Simulation summary

Calculations on Tl3TaSe4 (I-43m) with revTPSS yield a m<sub>e</sub>* of 0.57 m_e.

With rev-vdW-DF2, we obtain for Y2Se3 (Pnma) (+2% biaxial strain in the (001) plane, other dimensions held) a m<sub>e</sub>* of 0.45 m_e.

Calculations on trigonal magnesium difluoride (MgF<sub>2</sub>) (P3<sub>1</sub>21, no. 152) with LDA yield a m<sub>e</sub>* of 2.50 m_e.

With WC, we obtain for NaSc2AgO4 (C2/m) a m<sub>e</sub>* of 0.46 m_e.

Calculations on trigonal Mo<sub>4</sub>SSe<sub>7</sub> (P3m1, no. 156) ((0001) plane strained biaxially by -1.5%, remaining dimensions unchanged) with LDA yield a m<sub>e</sub>* of 0.52 m_e.

With PBE+D3(BJ), we obtain for trigonal In<sub>3</sub>GaSe<sub>4</sub> (P3m1, no. 156) (+0.5% uniaxial deformation along [0001]) a m<sub>e</sub>* of 0.08 m_e.

With PBE, we obtain for orthorhombic SnSi<sub>3</sub>O<sub>8</sub> (Cmmm, no. 65) ((001) plane strained biaxially by +1%) a m<sub>e</sub>* of 0.33 m_e.

With PBE, we obtain for tetragonal Sr<sub>2</sub>ScTaO<sub>6</sub> (P4/mmm, no. 123) (applied [110]–[001] shear of +3.6%) (remark: doubtful) a m<sub>e</sub>* of 0.45 m_e.

Calculations on cubic trilithium bismuthide (Fm-3m, no. 225) ((001) plane strained biaxially by +2.4%) with r2SCAN yield a m<sub>e</sub>* of 0.35 m_e.

With PBE, we obtain for monoclinic In<sub>3</sub>GaN<sub>4</sub> (C2/m, no. 12) ((001) plane strained biaxially by -0.8%) a m<sub>e</sub>* of 0.09 m_e.

Calculations on rhombohedral cadmium metagermanate (CdGeO<sub>3</sub>) (R-3c, no. 167) ((0001) plane strained biaxially by +2%, remaining dimensions unchanged) with r2SCAN yield a m<sub>e</sub>* of 0.19 m_e.

With PBE, we obtain for Zr3Si3N8 (P-6) (on the lattice of Ge3Si3N8) a m<sub>e</sub>* of 0.48 m_e.

With WC, we obtain for Ba2In2O5 (Ima2) (-2% uniaxial strain along [100]) a m<sub>e</sub>* of 0.25 m_e.

With PBE, we obtain for rhombohedral InScO<sub>3</sub> (R3c, no. 161) a m<sub>e</sub>* of 0.39 m_e.

Calculations on Au8O3S (P-42m) (+0.8% biaxial strain in the (001) plane) with PBEsol yield a m<sub>e</sub>* of 0.61 m_e.

Calculations on monoclinic Si<sub>5</sub>GeN<sub>8</sub> (Cc, no. 9) with PBEsol yield a m<sub>e</sub>* of 0.51 m_e.

With LDA, we obtain for cubic Hf<sub>3</sub>SnO<sub>8</sub> (P-43m, no. 215) (under 2.5 GPa) a m<sub>e</sub>* of 0.87 m_e.

Calculations on Zn3SiO5 (P4/nmm) (+0.5% biaxial strain in the (001) plane) with LDA yield a m<sub>e</sub>* of 0.27 m_e.

Calculations on disodium sulfate-V ((001) plane strained biaxially by +3%) with r2SCAN yield a m<sub>e</sub>* of 0.53 m_e.

Calculations on rock-salt BaO (Fm-3m) (at 2 GPa) with PBEsol yield a m<sub>e</sub>* of 0.46 m_e. In experiments on BaO (phase not stated) at ambient pressure, the electron mass is 0.59 m_e (600 K, Hall mobility).

Calculations on trigonal Al<sub>8</sub>Te<sub>3</sub>Se<sub>3</sub>S<sub>2</sub> (P3m1, no. 156) with LDA yield a m<sub>e</sub>* of 0.52 m_e.

Calculations on CdMnSeTe (R3m) (spins ferromagnetic) with PBE yield a m<sub>e</sub>* of 0.06 m_e.

Calculations on K6ZnS4 (P63mc) (+0.75% uniaxial strain along [11-20]) with r2SCAN yield a m<sub>e</sub>* of 0.41 m_e.

With PBEsol, we obtain for YInAlN3 (C2/m) a m<sub>e</sub>* of 0.19 m_e.